First-principles data

ωB97M-V/SMD//B3LYP-D4 with no outer waters and a literature proton hydration energy gives the aqueous equilibrium [Sb(OH)3] + NO3⁻ + H2O + H⁺ ⇌ [Sb(NO3)(OH)2(H2O)2] (ligand, in any protonation state: nitrate) (remark: not checked against measurements, and ωB97M-V/SMD's mean absolute error on binding constants is 8.1 log units) a log K at 25 °C of -6.7 and a ΔG°_rxn(25 °C) of 38.3 kJ mol⁻¹.
ωB97M-V/SMD//B3LYP-D4 with no outer waters and a literature proton hydration energy gives the aqueous equilibrium [GeCl3(OH)2]⁻ + Cl⁻ + H⁺ ⇌ [GeCl4(OH)(H2O)]⁻ (remark: not checked against measurements, and ωB97M-V/SMD's mean absolute error on binding constants is 8.1 log units) a log K at 25 °C of -3.0 and a ΔG°_rxn(25 °C) of 17.1 kJ mol⁻¹.
r²SCAN-D4/SMD//B3LYP-D4 with 12 explicit outer waters predicts that the aqueous equilibrium [MoO2(C2H3O2)(OH)(H2O)2] + C2H4O2 ⇌ [MoO2(C2H3O2)(C2H4O2)(OH)(H2O)] + H2O (ligand, in any protonation state: acetate) (remark: not checked against measurements, and ωB97M-V/SMD's mean absolute error on binding constants is 1.8 log units) has a log K at 25 °C of -4.4.
ωB97M-V/SMD//B3LYP-D4 with 12 explicit outer waters plus a DLPNO-CCSD(T) correction found without them predicts that the aqueous conversion of [B(OH)₃] and C₄H₆O₆ into [B(C₄H₄O₆)(OH)] with elimination of 2 H₂O (ligand, in any protonation state: L-tartrate) (remark: not checked against measurements, and ωB97M-V/SMD's mean absolute error on binding constants is 1.8 log units) has a log K at 25 °C of -1.0.
LC-ωPBE-D3(BJ)/SMD//B3LYP-D4 with no outer waters gives the aqueous-phase association [MoO(OH)₃(H₂O)] + NH₃ ⇌ [MoO(NH₃)(OH)₃(H₂O)] (remark: not checked against measurements, and ωB97M-V/SMD's mean absolute error on binding constants is 8.1 log units) a log K at 25 °C of 4.2.
ωB97M-V/C-PCM//B3LYP-D4 with no outer waters gives [Hf(OH)₆]²⁻(aq) + C₆H₈O₇(aq) ⇌ [Hf(C₆H₅O₇)(OH)₃]²⁻(aq) + 3 H₂O (ligand, in any protonation state: citrate) (remark: not checked against measurements, and ωB97M-V/SMD's mean absolute error on binding constants is 8.1 log units) a log K at 25 °C of 31.6.
LC-ωPBE-D3(BJ)/SMD//B3LYP-D4 with no outer waters and a literature proton hydration energy gives the ligand exchange [Zr(OH)₄(H₂O)₂] + Cl⁻ + H⁺ ⇌ [ZrCl(OH)₃(H₂O)₂] + H₂O in water (remark: not checked against measurements, and ωB97M-V/SMD's mean absolute error on binding constants is 8.1 log units) a log K at 25 °C of 13.0.
DLPNO-CCSD(T)/CBS//B3LYP-D4 plus ωB97M-V/SMD solvation with no outer waters predicts that the aqueous conversion of [Ti(OH)₄(H₂O)₂] and C₄H₆O₅ into [Ti(C₄H₃O₅)(OH)(H₂O)₂] with elimination of 3 H₂O (ligand, in any protonation state: L-malate) (remark: not checked against measurements, and ωB97M-V/SMD's mean absolute error on binding constants is 8.1 log units) has a log K at 25 °C of 14.1.
ωB97M-V/SMD//B3LYP-D4 with 12 explicit outer waters predicts that [Si(C₂O₄)(OH)₄]²⁻(aq) + C₂H₂O₄(aq) ⇌ [Si(C₂O₄)₂(OH)₂]²⁻(aq) + 2 H₂O (ligand, in any protonation state: oxalate) (remark: not checked against measurements, and ωB97M-V/SMD's mean absolute error on binding constants is 1.8 log units) has a log K at 25 °C of 12.0 and a ΔG°_rxn(25 °C) of -68.5 kJ mol⁻¹.
LC-ωPBE-D3(BJ)/SMD//B3LYP-D4 with no outer waters predicts that the exchange reaction H₂O₂ + [CrO₂(O₂)(OH)]⁻ ⇌ H₂O + [CrO(O₂)₂(OH)]⁻ in aq. solution (ligand, in any protonation state: peroxide) (remark: not checked against measurements, and ωB97M-V/SMD's mean absolute error on binding constants is 8.1 log units) has a log K at 25 °C of 3.0.
ωB97M-V/SMD//B3LYP-D4 with no outer waters predicts that the reaction [CrO₂(OH)₂] + H₄SiO₄ ⇌ [CrO₂(H₃SiO₄)(OH)] + H₂O in aqueous solution (ligand, in any protonation state: silicate) (remark: not checked against measurements, and ωB97M-V/SMD's mean absolute error on binding constants is 8.1 log units) has a log K at 25 °C of -1.2 and a ΔG°_rxn(25 °C) of 6.8 kJ mol⁻¹.
ωB97M-V/C-PCM//B3LYP-D4 with no outer waters and a literature proton hydration energy predicts that the addition of H⁺ and CH₃O₃S⁻ to [Zr(OH)₄(H₂O)₂](aq) with loss of H₂O to produce [Zr(CH₃O₃S)(OH)₃(H₂O)₂](aq) (ligand, in any protonation state: methanesulfonate) (remark: not checked against measurements, and ωB97M-V/SMD's mean absolute error on binding constants is 8.1 log units) has a log K at 25 °C of 7.4.